Simulation summary

VZn2BiO6 (space group P-1) by r2SCAN's bands fitted to HSE06's (with spin-orbit coupling) → HSE06+SOC band gap of the bands used 3.98 eV
chalcopyrite SnBeAs2 by r2SCAN's bands fitted to HSE06's (with spin-orbit coupling) → HSE06+SOC band gap of the bands used 1.22 eV